When Y on Al's site next to interstitial N in wurtzite AlN (P63mc) (charge +3, atom: Al with 6 N at 1.82 to 2.33 Å and 1 Al at 2.63 Å, 2.3 Å from the defect) is calculated with DFT (r2SCAN), the ground-state q_Bader(Al) is 2.41 e and the Bader charge difference Δq of Al (defective minus pristine crystal) is 0.01 e.